Simulation summary

[r²SCAN+rVV10] Ti4GaC2 in P63/mmc, (0001) surface: surface energy γ = 2.28 J m-2
[r²SCAN] CoFeHo in Imma, (1 1 0) surface plane: surface energy γ = 1.76 J m-2
[r²SCAN+rVV10] InNbHf2 in Cmcm, (1 1 0) surface plane: surface energy γ = 1.91 J m-2
[r²SCAN+rVV10] Ag3SbTe3 in R3c, (10-11) surface plane: surface energy γ = 0.36 J m-2
[r²SCAN] Nd5AsS5 in C2/m, (0 1 0) surface plane: surface energy γ = 0.56 J m-2
[r²SCAN] AgAcSe2 in P21/c, (1 1 -1) surface plane: surface energy γ = 0.49 J m-2
[r²SCAN] Al5RuMn4 in Pmmm, (0 1 5) surface plane: surface energy γ = 1.64 J m-2
[r²SCAN] Cr3Si-type trimolybdenum silicide, (1 0 0) surface plane: surface energy γ = 2.78 J m-2
[r²SCAN+rVV10] CoScSi in Pnma, (2 0 1) surface plane: surface energy γ = 2.14 J m-2
[r²SCAN] Bi3AgO6 in P2/m, (1 1 1) surface plane (remark: perhaps lowered by a distortion): surface energy γ = 0.37 J m-2
[r²SCAN] Al2Zr5C3 in R-3m, (01-15) surface plane: surface energy γ = 1.94 J m-2
[r²SCAN] Hf4In5Al in P4/m, (120) surface: surface energy γ = 1.35 J m-2